Simulation summary

corundum (aluminum(III) oxide), Cr interstitial (Cr(i))
functional: HSE06
remark: a lower state may be missing; the guest may have taken a host atom's site; less sure for a partly filled d or f shell; the carriers may be the host's own; a charge may not be stable; the host's gap may be too narrow; this method missed its lab check
trap level Et − Ev (4+/3+): 0.39 eV
trap depth Ec − Et (4+/3+): 7.72 eV

substitutional SH at the Se site in a freestanding InSe monolayer
functional: r2SCAN+rVV10
remark: a shallow level, mostly set by the cell's size; depends on the cell's size; one charge is never the lowest in HSE06 (negative U); such values missed their lab check
trap level Et − Ev (+/0): 1.62 eV
donor ionization energy (+/0): 0.45 eV
ε(+1/0) vs. vacuum: -4.65 eV

diamond cubic elemental silicon (Fd-3m, cubic), monovacancy paired with a monovacancy (V(Si)–V(Si)), net spin 1 μB at charge +1 and 0 μB at charge 0
functional: r2SCAN
remark: may be a broken-symmetry spin state; this method missed its lab check
trap level Et − Ev (+/0): 0.04 eV
donor ionization energy (+/0): 0.73 eV

interstitial In atom in amorphous SiOC with 9% C and no H, mean over cells' lowest sites
functional: r2SCAN
remark: not checked against measurements; the glass is a bond-switching model; a charge between them is left out, as it didn't stay on the guest; inside a band
trap level Et − Ev (3+/+): -0.22 eV

ordered InAs0.25P0.75 (P-43m, cubic), H on the P site (H(P)), an ordered alloy
functional: r2SCAN+rVV10 with HSE06 band edges
trap level Et − Ev (2+/0): 0.42 eV
trap depth Ec − Et (2+/0): 0.73 eV

C (carbon) (Fd-3m, cubic), Cr interstitial (Cr(i))
functional: G₀W₀@r2SCAN + r2SCAN relaxation energies
remark: a lower state may be missing; less sure for a partly filled d or f shell; an unsure finite-size correction; the host's gap may be too narrow; not converged with the cell's size; not checked against measurements
trap level Et − Ev (2+/+): 0.71 eV

β-trisilicon tetranitride, Si vacancy paired with the N vacancy (V(Si)–V(N)), in its lowest form at each charge
functional: HSE06
remark: not checked against measurements
trap level Et − Ev (-/3-): 2.42 eV
∂(ε(-1/-3) − E_VBM)/∂P: 20 meV/GPa
pressure dependence of the (-1/-3) level depth below EC, d(EC − ET)/dP: -6 meV/GPa

Al7BN8 (Cm, monoclinic), H interstitial (H(i)), an ordered alloy
functional: G₀W₀@r2SCAN + r2SCAN relaxation energies
remark: a lower state may be missing; the host's gap may be too narrow; not converged with the cell's size; not checked against measurements
trap level Et − Ev (+/-): 3.78 eV

monoclinic HfO2 (P21/c), Zr on Hf's site, net spin 0 μB at charge 0 and 1 μB at charge -1
functional: HISS
remark: this method missed its lab check
acceptor ionization energy (0/-): 6.31 eV
trap depth Ec − Et (0/-): 0.27 eV

Pd on S's site in free-standing monolayer 1T-SnS2
functional: HSE06
remark: such values missed their lab check
trap level Et − Ev (+/0): 0.77 eV
donor ionization energy (+/0): 1.75 eV
ε(+1/0) vs. vacuum: -6.67 eV
acceptor ionization energy (0/-): 2.73 eV
trap depth Ec − Et (0/-): -0.21 eV
ε(0/-1) vs. vacuum: -4.71 eV

interstitial platinum within the layer of free-standing single-layer 1T-PtS2
functional: r2SCAN+rVV10 + SOC
remark: the same atoms are lower as another defect; such values missed their lab check
trap level Et − Ev (+/0): 0.39 eV
donor ionization energy (+/0): 1.63 eV
ε(+1/0) vs. vacuum: -6.21 eV
acceptor ionization energy (0/-): 1.63 eV
trap depth Ec − Et (0/-): 0.39 eV
ε(0/-1) vs. vacuum: -4.97 eV

CuAu-ordered GaAlAs2 (P-4m2), Sb on Al's site, an ordered alloy
functional: DD-RSH-CAM
remark: a charge may not be stable
acceptor ionization energy (0/-): 2.00 eV
trap depth Ec − Et (0/-): 0.03 eV